DFT results

rhombohedral BiFeO₃ in R3c, -2% (11-20) biaxial strain | HISS | electron effective mass m*: 1.36 m₀